Computed values

crystal & symmetry & method & volume from machine-learning force field relaxation without DFT refinement [Å³ per atom] & formation energy of the structure optimised solely with a machine-learnt potential [eV per atom] & E$_{hull}$ (ML potential only, no DFT relaxation) [meV per atom] \\
\hline
lithium europium lutetium oxide Li$_{2}$EuLuO$_{4}$ & I$\bar{4}$m2 & a learned potential, which relaxed it where DFT didn't & 12.68 & -3.082 & 55 \\
GdO$_{3}$H$_{4}$Cl & P2$_{1}$ & a learned potential, which relaxed it where DFT didn't & 11.46 & -1.880 & 50 \\
ZrPt2Cu & P63/mmc & a learned potential, which relaxed it where DFT didn't & 16.42 & -0.737 & 121 \\
yttrium hafnium tantalum oxide YHfTaO$_{6}$ & Cc & the learned potential PET-MAD, at its own relaxed structure and not DFT's & 11.87 & -3.617 & 42 \\
RuBC3N3 & Imma & a learned potential, which relaxed it where DFT didn't & 10.93 & 0.120 & 464 \\
CsIrO3 & Cmcm & a learned potential, which relaxed it where DFT didn't & 20.69 & -0.909 & 221 \\
potassium niobium antimonide K$_{2}$NbSb$_{2}$ & Ibam & the learned potential PET-MAD, at its own relaxed structure and not DFT's & 37.89 & -0.434 & 101 \\
LaScPt2 & Cmcm & a learned potential, which relaxed it where DFT didn't & 20.91 & -1.148 & 41 \\
potassium lanthanum copper antimonide K$_{2}$LaCuSb$_{2}$ & Ibam & a learned potential, which relaxed it where DFT didn't & 34.02 & -0.532 & 223 \\
ScNaGeO$_{4}$ & P4$_{1}$22 & a learned potential, which relaxed it where DFT didn't & 11.59 & -2.666 & 106 \\
lithium bismuth oxide Li$_{8}$Bi$_{2}$O$_{7}$ & C2/m & a learned potential, which relaxed it where DFT didn't & 11.71 & -1.804 & 67 \\
Li-Cu-Zn compound Li$_{6}$CuZn & Fm$\bar{3}$m & a learned potential, which relaxed it where DFT didn't & 16.09 & 0.004 & 51 \\
EuSO$_{3}$ & P2$_{1}$/m & the learned potential PET-OMATPES, at its own relaxed structure and not DFT's & 13.65 & -2.288 & 84 \\
calcium zirconium antimonide CaZrSb & P4/nmm & the learned potential PET-MAD, at its own relaxed structure and not DFT's & 26.67 & -0.913 & 16 \\
potassium aluminum hydride KAlH$_{4}$ & C2/c & a learned potential, which relaxed it where DFT didn't & 14.28 & -0.258 & 7 \\
Li-Fe-Pd compound Li$_{8}$Fe$_{2}$Pd$_{9}$ & P$\bar{3}$m1 & a learned potential, which relaxed it where DFT didn't & 13.45 & -0.327 & 34 \\
KMnSb2 & I4/mmm & the learned potential PET-OMATPES, at its own relaxed structure and not DFT's & 31.75 & -0.401 & 67 \\
AlHTe & Pmn2$_{1}$ & a learned potential, which relaxed it where DFT didn't & 24.30 & -0.297 & 51 \\
CoBeSiO$_{4}$ & I2$_{1}$2$_{1}$2$_{1}$ & the learned potential PET-OMATPES, at its own relaxed structure and not DFT's & 9.42 & -2.395 & 86 \\
lanthanum copper antimonide LaCuSb & P6$_{3}$/mmc & the learned potential PET-MAD, at its own relaxed structure and not DFT's & 24.82 & -0.903 & 103 \\
thorium vanadium fluoride ThVF$_{6}$ & Fm$\bar{3}$m & the learned potential PET-OMATPES, at its own relaxed structure and not DFT's & 19.82 & -3.829 & 90 \\
CsAg4Te2 & R-3m & the learned potential PET-MAD, at its own relaxed structure and not DFT's & 34.17 & -0.286 & 140 \\
barium aluminum antimonide Ba$_{2}$AlSb$_{2}$ & Ibam & the learned potential PET-MAD, at its own relaxed structure and not DFT's & 36.47 & -0.978 & 107 \\
calcium rhodium zinc arsenide CaRh$_{6}$ZnAs$_{3}$ & P$\bar{6}$m2 & a learned potential, which relaxed it where DFT didn't & 15.24 & -0.603 & 80 \\
lutetium magnesium cobalt silicide LuMgCo$_{2}$Si$_{4}$ & Amm2 & a learned potential, which relaxed it where DFT didn't & 14.19 & -0.499 & 67 \\
Pb3Ti2V2O12 & I4/mmm & a learned potential, which relaxed it where DFT didn't & 13.07 & -2.225 & 121 \\
CoZnSe$_{2}$O$_{6}$ & P2$_{1}$/c & a learned potential, which relaxed it where DFT didn't & 11.21 & -1.224 & 17 \\
CoBC$_{2}$N$_{2}$ & P$\bar{4}$m2 & a learned potential, which relaxed it where DFT didn't & 7.85 & 0.037 & 488 \\
Li3SbS4 & Cc & a learned potential, which relaxed it where DFT didn't & 21.59 & -0.978 & 45 \\
CrK$_{4}$P$_{2}$Br$_{2}$ & P4$_{2}$/mmc & a learned potential, which relaxed it where DFT didn't & 30.46 & -1.049 & 81 \\
rubidium palladium arsenide RbPd$_{4}$As$_{2}$ & Cmmm & the learned potential PET-MAD, at its own relaxed structure and not DFT's & 21.00 & -0.419 & 22 \\
yttrium beryllium oxide Y$_{2}$Be$_{2}$O$_{5}$ & P$\bar{1}$ & the learned potential PET-MAD, at its own relaxed structure and not DFT's & 11.20 & -3.330 & 159 \\